Calculated properties

| Compound | Space group | Case | Method | Formation energy from the elements [eV/atom] | measured |
|---|---|---|---|---|---|
| TiCl3 | P-1, triclinic | - | rev-vdW-DF2 | -1.80 | TiCl3 (phase not stated): formation enthalpy -721.7 kJ/mol (298.15 K) |
| TiCoB | Pnma | - | DFT-r2SCAN | -0.62 | - |
| Na3AlP2 | Ibam, orthorhombic | - | DFT-PBE | -0.54 | - |
| LiPdCuAu | P4/nmm, tetragonal | no spin | DFT-r2SCAN | -0.31 | - |
| Rb2LiFeMo3O12 | Pnma, orthorhombic | - | r2SCAN+U | -2.07 | - |
| IrReO6 | R-3, rhombohedral | - | DFT-r2SCAN | -1.19 | - |
| BeB2C2 | Imm2, orthorhombic | - | DFT-HSE06 | -0.09 | - |
| Cs3NiGeO5 | Cc, monoclinic | - | r2SCAN+U | -1.64 | - |
| Na2CoSiO4 | Pc | - | DFT-r2SCAN | -2.19 | - |
| Ba2HfTiS6 | Cm, monoclinic | - | r2SCAN+rVV10 | -2.04 | - |
| Nb6O13 | C2/m, monoclinic | no spin | DFT-r2SCAN | -2.78 | - |
| Sr2Mn2CuP2N | Immm, orthorhombic | - | DFT-r2SCAN | -0.83 | - |